First-principles data

RuPt12Pd3 in P4/mmm, No. 123, Cu substituting for Pt (Cu_Pt) (site 3 of 5), substitution level 1/24 by DFT (r2SCAN) → electronic density of states near the Fermi level (within about 0.4 eV) 1.362 states/eV per atom
Pt4Au4MgAg7 in R3m by DFT (PBEsol) (remark: doubtful) → electronic density of states near the Fermi level (within about 0.4 eV) 0.392 states/eV per atom
Pd4Ag5Sn3 in P3m1, As substituting for Sn (next to 6 Ag and 6 Sn), 1 in 12 by DFT (r2SCAN) → electronic density of states near the Fermi level (within about 0.4 eV) 0.336 states/eV per atom
CaSi3 in I4/mmm, No. 139 by HSE12 → electronic density of states near the Fermi level (within about 0.4 eV) 0.262 states/eV per atom
Ca2PtAu in P4/mmm, No. 123, Pd substituting for Au (Pd_Au), substitution level 1/8 by DFT (r2SCAN) → electronic density of states near the Fermi level (within about 0.4 eV) 0.400 states/eV per atom
TiMo2Si2C5 in R3m, No. 160 by HISS → electronic density of states near the Fermi level (within about 0.4 eV) 0.290 states/eV per atom
TiV3N2 in Imma by DFT (r2SCAN) → electronic density of states near the Fermi level (within about 0.4 eV) 0.799 states/eV per atom
Pd2In3 in P-3m1, Nb substituting for Pd, 16.7% Nb by r2SCAN+D3(BJ) → electronic density of states near the Fermi level (within about 0.4 eV) 0.422 states/eV per atom
NiAs-type SnCu in P63/mmc by HISS → electronic density of states near the Fermi level (within about 0.4 eV) 0.260 states/eV per atom
TiNb3C2As2 in P3m1, No. 156, Zr substituting for Ti (Zr_Ti), substitution level 1/4 by DFT (r2SCAN) → electronic density of states near the Fermi level (within about 0.4 eV) 0.295 states/eV per atom
Zr2S in P63/mmc, No. 194 by mBEEF → electronic density of states near the Fermi level (within about 0.4 eV) 0.479 states/eV per atom
TiAl3N4 in I4/mmm, No. 139, Pb substituting for Ti (Pb_Ti), 12.5% Pb doping by DFT (r2SCAN) → electronic density of states near the Fermi level (within about 0.4 eV) 0.293 states/eV per atom
perovskite CaMoO3, Sb substituting for Mo (Sb_Mo), substitution level 1/8 by DFT (r2SCAN) → electronic density of states near the Fermi level (within about 0.4 eV) 0.431 states/eV per atom
TiS in P63/mmc, Pt substituting for Ti, 1 in 18 by DFT (r2SCAN) → electronic density of states near the Fermi level (within about 0.4 eV) 0.658 states/eV per atom
Fe3Ni4Ga in Fmmm by hybrid DFT (HSE06) → electronic density of states near the Fermi level (within about 0.4 eV) 0.364 states/eV per atom, electron spin polarization in an energy window around E_F -35.53 %, largest local spin magnetic moment μ_spin 3.212 Bohr magnetons
Ca2Pt4SnSi3 in P-4m2, No. 115, neutral Si vacancy (V_Si) (4-fold site), simulation box of 30 atoms by DFT (PBEsol) → electronic density of states near the Fermi level (within about 0.4 eV) 0.447 states/eV per atom
IrCoZn6 in Pmm2, No. 25, neutral Zn vacancy (V_Zn) (site 1 of 4), simulation box of 32 atoms by r2SCAN+rVV10 → electronic density of states near the Fermi level (within about 0.4 eV) 0.412 states/eV per atom
YTiNbIr2 in I-4m2, Pt substituting for Ir, 1 in 10 by DFT (PBEsol) → electronic density of states near the Fermi level (within about 0.4 eV) 0.674 states/eV per atom
BaCu2Al3 in P6/mmm, No. 191 by AM05 → electronic density of states near the Fermi level (within about 0.4 eV) 0.370 states/eV per atom
Ni2Se3 in R-3, No. 148 by DFT (PBEsol) → electronic density of states near the Fermi level (within about 0.4 eV) 0.580 states/eV per atom
Mg6LaCu2 in P4/mmm, No. 123, Au substituting for Mg (Au_Mg) (site 2 of 3), substitution level 1/24 by r2SCAN+SOC → electronic density of states near the Fermi level (within about 0.4 eV) 0.507 states/eV per atom
Sc6SbAs3S2 in P-1, No. 2 by rev-vdW-DF2 → electronic density of states near the Fermi level (within about 0.4 eV) 0.347 states/eV per atom
WInO4 in P21/c, N substituting for O (2-fold site), 1 in 16 by r2SCAN+D3(BJ)-ATM → electronic density of states near the Fermi level (within about 0.4 eV) 0.337 states/eV per atom
YCu4Ga6 in P-6m2, No. 187 by MS0 → electronic density of states near the Fermi level (within about 0.4 eV) 0.309 states/eV per atom
Na2CoS2 in Ibam, No. 72 by SCAN+rVV10 → electronic density of states near the Fermi level (within about 0.4 eV) 0.185 states/eV per atom, electron spin polarization in an energy window around E_F -40.57 %, largest local spin magnetic moment μ_spin 2.349 Bohr magnetons
MgPt2In in P4/mmm, No. 123, Pb substituting for In (Pb_In), substitution level 1/8 by DFT (r2SCAN) → electronic density of states near the Fermi level (within about 0.4 eV) 0.304 states/eV per atom
BaZnSi in P63/mmc, No. 194, Ga substituting for Si (Ga_Si), 25% Ga doping by r2SCAN+SOC → electronic density of states near the Fermi level (within about 0.4 eV) 0.430 states/eV per atom
HfAgZn in P-62m, No. 189, neutral Ag antisite on the Hf site (Ag_Hf), simulation box of 27 atoms by HSEsol → electronic density of states near the Fermi level (within about 0.4 eV) 0.493 states/eV per atom
SrZn3 in C2/m by DFT (r2SCAN) → electronic density of states near the Fermi level (within about 0.4 eV) 0.451 states/eV per atom
Ru2Co3 in P3m1, No. 156, Ni substituting for Ru (Ni_Ru) (site 4 of 4), 25% Ni doping by v2-sregTM → electronic density of states near the Fermi level (within about 0.4 eV) 1.137 states/eV per atom, electron spin polarization in an energy window around E_F -19.56 %, total magnetization of the cell 8.889 Bohr magnetons, largest local spin magnetic moment μ_spin 1.758 Bohr magnetons
Mg4La2RhAg in Amm2, Y substituting for La (13-fold site), 1 in 8 by BLYP → electronic density of states near the Fermi level (within about 0.4 eV) 0.627 states/eV per atom
ScZrTi2P2 in I4mm, No. 107 by DFT (LDA) → electronic density of states near the Fermi level (within about 0.4 eV) 0.747 states/eV per atom